Simulation summary

| formula | symmetry | theory | lowest zone-centre optic mode frequency (negative when imaginary) [cm⁻¹] |
|---|---|---|---|
| Ag$_3$Cu$_3$Sn$_2$ | Pmm2, no. 25 | SevenNet-l3i5 (machine-learned potential) | 38.83 |